Computed values

formula & system & method & remark & activation barrier relative to the adsorbed reactant [eV] \\
\hline
reaction MoCp(CO)2(NO)* → MoCp(CO)(NO)* + CO* on Mo(110) precovered with 11.4 H per nm² & 1.75 nm² cell & r2SCAN+rVV10//rev-vdW-DF2 & the same calculation in rev-vdW-DF2 missed its lab check on clean surfaces' barriers; an adsorbed state may be short-lived; the barrier may be too high, as the path starts above the reactants' lowest state & 1.23 \\
CCCCC* → CCC* + C2* on Ru(0001) & - & RPBE//rev-vdW-DF2 & the barrier may be too low, as DFT didn't follow the whole path & 1.20 \\